{"compound": "tetragonal double perovskite barium yttrium tantalate(100) slab", "system": "5.9 Å film", "method": "DFT-r2SCAN", "conduction band minimum below the vacuum level [eV]": 1.12}
{"compound": "BiSrLi(100) slab", "space_group": "Pnma, #62", "system": "16.2 Å film", "method": "DFT-PBEsol", "conduction band minimum below the vacuum level [eV]": 3.18}
{"compound": "In2SnSe", "space_group": "I-42d", "system": "(110) surface, 6.7 Å film", "method": "TASK", "conduction band minimum below the vacuum level [eV]": 3.61}
{"compound": "KVCl6", "space_group": "F-43m", "system": "(110) surface, 13.6 Å film", "method": "DFT-PBEsol", "conduction band minimum below the vacuum level [eV]": 6.36}
{"compound": "IGZO(11-20) slab", "space_group": "R3m, #160", "system": "5.0 Å film", "method": "DFT-PBEsol", "conduction band minimum below the vacuum level [eV]": 4.74}
{"compound": "WHfSi2C4(11-20) slab", "space_group": "P3m1, #156", "system": "8.0 Å film", "method": "DFT-HSE06", "remark": "doubtful: this k-mesh is coarse for a metal", "conduction band minimum below the vacuum level [eV]": 3.79}
{"compound": "Ag3AsSe4(100) slab", "space_group": "Pmn21, #31", "system": "8.0 Å film", "method": "HLE17", "conduction band minimum below the vacuum level [eV]": 4.79}
{"compound": "HfMgAs2(11-20) slab", "space_group": "R3m, #160", "system": "3.8 Å film", "method": "r2SCAN+SOC", "conduction band minimum below the vacuum level [eV]": 4.37}